Calculated properties

At the r2SCAN (our DFT code, on a learned potential's structure, coarse mesh) level, a Σ13(510) grain boundary in Mo with its roomy atom taken out and its tight atom taken out shows a segregation energy per defect of -3.06 eV and a boundary energy of 1.995 J/m². According to r2SCAN (VASP, unrelaxed, k points: 4), substitutional As on Ge site 3 of plane 4, with 1 Ge and 3 Si nearest neighbors, in sample 2 of an amorphous Ti0.50(Si,Ge)0.50 contact to Si0.5Ge0.5 has a segregation energy from the bulk of -0.39 eV and a shift of the electron barrier of -0.369 eV. According to r2SCAN (CP2K, on a learned potential's structure, mesh ang: 40, transmission mesh ang: 260), a Σ5 (100) twist grain boundary in Cu (structure 2) has a specific resistance of 0.187 fΩ m². According to HSE06 with spin–orbit coupling, Ga substituting for Si in the amorphous Ti0.50(Si,Ge)0.50 film of a contact to Si0.5Ge0.5 (sample 7, site 11, 7 Ti and 2 Si neighbors) has a segregation energy from the bulk of -0.35 eV and a shift of the electron barrier of 0.015 eV. At the r2SCAN level, a Σ5(210) grain boundary in Cu with O in hole 1 and O in hole 2 and O in hole 3 shows a segregation energy per defect of -0.86 eV and an excess volume of 2.59 Å. According to kinetic Monte Carlo on the mean of r2SCAN and BEEF-vdW, the oxygen adlayer formed by exposing Ta(110) to 30 langmuirs of O2 at 400 K (remark: a saddle wasn't confirmed) has an oxygen coverage of 0.76 ML. At the HSE06 with spin–orbit coupling level, arsenic incorporated in the film on the silicon site surrounded by 3 titanium and 2 silicon atoms (site 1) in sample 7 of silicon contacted with amorphous Ti0.50Si0.50 shows a segregation energy from the bulk of -1.15 eV and a shift of the electron barrier of -0.06 eV. At the PET-MAD (a learned potential) level, a (10-11) Ru GB with O solute occupying the substitutional site with less free volume shows a segregation energy per defect of -1.16 eV, a boundary energy of -1.01 J/m² and an excess volume of 0.687 Å.